{"formula": "LiVO₂", "sg": "I4₁/amd, No. 141", "case": "gap: HSE06, wavelength: 589, thickness: 500", "xc": "r2SCAN+U with independent particles and HSE06's gap", "variation of the optical absorption onset with polarisation [eV]": 0.02, "absorption coefficient at 589 nm [per μm]": 0.00, "theoretical maximum solar cell efficiency for a film 500 nm thick [%]": 5.5, "independent-particle electronic dielectric constant": 4.66, "V_d": 6.6}
{"formula": "CsTlTe₂", "sg": "I4̄m2, No. 119", "xc": "r2SCAN", "computed bandgap energy [eV]": 0.28}